First-principles data

α-Al2O3, oxygen interstitial neighboring a lanthanum atom occupying an aluminum lattice site (O_i–La_Al), charge +2, spin 1, about C1 symmetry, nucleus: O with 3 Al at 1.88 to 2.01 Å and 1 O at 2.10 Å, with the most spin / DD-PBE0 on HSE06 geometries / isotropic ¹⁷O hyperfine coupling a -32.9 MHz / axial ¹⁷O hyperfine coupling b (A∥ = a + 2b) -49.0 MHz / quadrupole coupling eQVzz/h of ¹⁷O -10.2 MHz / net spin on the atom (in its Voronoi cell) 0.600 electrons
HfZrO4 (space group Pc), Ta on Hf's site next to a vacancy of O, polar orthorhombic phase, Hf and Zr in alternate (001) planes, charge -2, spin 1/2, on the O site with 1 Hf and 2 Zr at a mean 2.11 Å, about C1 symmetry, nucleus: O with 2 Hf at 2.13 to 2.24 Å and 2 Zr at 2.16 to 2.24 Å, 5.15 Å from the atom with the most spin / PBEsol on HSE06 geometries / isotropic ¹⁷O hyperfine coupling a -7.51 MHz / axial ¹⁷O hyperfine coupling b (A∥ = a + 2b) -1.39 MHz / quadrupole coupling eQVzz/h of ¹⁷O -1.30 MHz / net spin on the atom (in its Voronoi cell) 0.009 electrons
hexagonal GeO2, nitrogen atom occupying an oxygen lattice site neighboring an aluminum atom occupying a germanium lattice site (N_O–Al_Ge), charge +1, spin 1/2, about C1 symmetry, nucleus: O with 1 N at 1.33 Å and 1 Ge at 1.88 Å, part of the defect, 1.33 Å from the atom with the most spin / DD-PBE0 on HSE06 geometries / isotropic ¹⁷O hyperfine coupling a -40.3 MHz / axial ¹⁷O hyperfine coupling b (A∥ = a + 2b) -51.2 MHz / quadrupole coupling eQVzz/h of ¹⁷O -12.8 MHz / net spin on the atom (in its Voronoi cell) 0.278 electrons
cubic Y2O3 (space group Ia-3), Cu on Y's site, charge -1, spin 1/2, on the Y site with 6 O at a mean 2.28 Å, about C1 symmetry, nucleus: O with 1 Cu at 2.05 Å and 3 Y at 2.24 to 2.33 Å, 2.05 Å from the atom with the most spin / PBEsol on HSE06 geometries / isotropic ¹⁷O hyperfine coupling a -17.8 MHz / axial ¹⁷O hyperfine coupling b (A∥ = a + 2b) -10.5 MHz / quadrupole coupling eQVzz/h of ¹⁷O -3.62 MHz / net spin on the atom (in its Voronoi cell) 0.066 electrons
monoclinic HfO2 (space group P21/c), Re on Hf's site, charge +2, spin 1/2, about C1 symmetry, nucleus: O with 1 Re at 1.98 Å and 2 Hf at 2.11 to 2.12 Å, 1.98 Å from the atom with the most spin / PBEsol on HSE06 geometries / isotropic ¹⁷O hyperfine coupling a -0.19 MHz / axial ¹⁷O hyperfine coupling b (A∥ = a + 2b) -4.54 MHz / quadrupole coupling eQVzz/h of ¹⁷O -4.19 MHz / net spin on the atom (in its Voronoi cell) 0.028 electrons
hexagonal La2O3 (space group P-3m1), Si on La's site next to Zr on La's site, charge +1, spin 1/2, about Cs symmetry, nucleus: O with 1 Zr at 2.04 Å and 3 La at 2.42 to 2.47 Å, 2.04 Å from the atom with the most spin, mean of 2 alike / PBEsol on HSE06 geometries (remark: this charge is never the stable one) / isotropic ¹⁷O hyperfine coupling a -1.75 MHz / axial ¹⁷O hyperfine coupling b (A∥ = a + 2b) -4.05 MHz / quadrupole coupling eQVzz/h of ¹⁷O -0.54 MHz / net spin on the atom (in its Voronoi cell) 0.059 electrons
zircon-type HfSiO4, yttrium atom occupying a hafnium lattice site neighboring a lanthanum atom occupying a hafnium lattice site (Y_Hf–La_Hf), charge 0, spin 1, about C1 symmetry, nucleus: O with 1 Si at 1.60 Å, 1 Y at 2.29 Å and 1 La at 2.38 Å, 5.39 Å from the atom with the most spin / r²SCAN on HSE06 geometries (remark: the defect's images may have set the spin's place; in a test radical the isotropic part was over 25% off the all-electron value) / isotropic ¹⁷O hyperfine coupling a -16.5 MHz / axial ¹⁷O hyperfine coupling b (A∥ = a + 2b) -25.4 MHz
alpha-quartz SiO2, zirconium atom occupying a silicon lattice site neighboring a phosphorus atom occupying a silicon lattice site (Zr_Si–P_Si), charge 0, spin 1/2, about C1 symmetry, nucleus: O with 1 P at 1.58 Å and 1 Zr at 1.99 Å, 1.58 Å from the atom with the most spin / DD-PBE0 on HSE06 geometries (remark: this charge is never the stable one) / isotropic ¹⁷O hyperfine coupling a -9.34 MHz / axial ¹⁷O hyperfine coupling b (A∥ = a + 2b) -3.31 MHz / quadrupole coupling eQVzz/h of ¹⁷O -5.51 MHz / net spin on the atom (in its Voronoi cell) 0.018 electrons
monoclinic ZrO2 (space group P21/c, no. 14), chlorine atom occupying an oxygen lattice site neighboring a carbon atom occupying an oxygen lattice site (Cl_O–C_O), charge 0, spin 1/2, on the O site with 4 Zr at a mean 2.21 Å and the O site with 3 Zr at a mean 2.09 Å, about C1 symmetry, nucleus: O with 4 Zr at 2.14 to 2.36 Å, 2.76 Å from the atom with the most spin / PBEsol on HSE06 geometries (remark: this charge is never the stable one) / isotropic ¹⁷O hyperfine coupling a -4.36 MHz / axial ¹⁷O hyperfine coupling b (A∥ = a + 2b) -3.10 MHz / quadrupole coupling eQVzz/h of ¹⁷O -0.92 MHz / net spin on the atom (in its Voronoi cell) 0.019 electrons
beta-Ga2O3 (space group C2/m), Mg on Ga's site next to S on O's site, charge 0, spin 1/2, on the O site with 3 Ga at a mean 1.91 Å and the Ga site with 6 O at a mean 2.00 Å, about C1 symmetry, nucleus: O with 3 Ga at 1.86 to 2.03 Å and 1 Mg at 2.14 Å, 2.98 Å from the atom with the most spin / PBEsol on HSE06 geometries (remark: this charge is never the stable one) / isotropic ¹⁷O hyperfine coupling a -7.28 MHz / axial ¹⁷O hyperfine coupling b (A∥ = a + 2b) -3.99 MHz / net spin on the atom (in its Voronoi cell) 0.024 electrons
tetragonal SrTiO3 (space group I4/mcm), Mo on Ti's site, charge 0, spin 1, about C4h symmetry, nucleus: O with 1 Ti at 1.88 Å, 1 Mo at 2.02 Å and 4 Sr at 2.78 to 2.80 Å, 2.02 Å from the atom with the most spin, mean of 2 alike / DD-PBE0 on HSE06 geometries (remark: some of the distortion may be the host's own) / isotropic ¹⁷O hyperfine coupling a 3.40 MHz / axial ¹⁷O hyperfine coupling b (A∥ = a + 2b) 0.96 MHz / quadrupole coupling eQVzz/h of ¹⁷O -1.45 MHz / net spin on the atom (in its Voronoi cell) 0.053 electrons
rutile SnO2 (space group P42/mnm, no. 136), yttrium atom occupying a tin lattice site (Y_Sn), charge 0, spin 1/2, about Cs symmetry, nucleus: O with 2 Sn at 2.14 to 2.15 Å and 1 Y at 2.38 Å, with the most spin / PBEsol on HSE06 geometries / isotropic ¹⁷O hyperfine coupling a -15.4 MHz / axial ¹⁷O hyperfine coupling b (A∥ = a + 2b) -59.9 MHz / quadrupole coupling eQVzz/h of ¹⁷O -3.46 MHz / net spin on the atom (in its Voronoi cell) 0.420 electrons
rutile TiO2, ruthenium atom occupying a titanium lattice site (Ru_Ti), charge 0, spin 1, about D2h symmetry, nucleus: O with 1 Ru at 1.95 Å and 2 Ti at 1.99 Å, 1.95 Å from the atom with the most spin, mean of 2 alike / r²SCAN on HSE06 geometries (remark: in a test radical the isotropic part was over 25% off the all-electron value) / isotropic ¹⁷O hyperfine coupling a -5.64 MHz / axial ¹⁷O hyperfine coupling b (A∥ = a + 2b) 4.24 MHz
rock-salt MgO, interstitial hydrogen atom neighboring a gallium atom occupying a magnesium lattice site (H_i–Ga_Mg), charge -1, spin 1/2, about C3v symmetry, nucleus: O with 5 Mg at 2.01 to 2.11 Å and 1 Ga at 2.28 Å, 2.28 Å from the atom with the most spin, mean of 3 alike / DD-PBE0 on HSE06 geometries (remark: this charge is never the stable one) / isotropic ¹⁷O hyperfine coupling a -138 MHz / axial ¹⁷O hyperfine coupling b (A∥ = a + 2b) -13.9 MHz / quadrupole coupling eQVzz/h of ¹⁷O -0.44 MHz / net spin on the atom (in its Voronoi cell) 0.096 electrons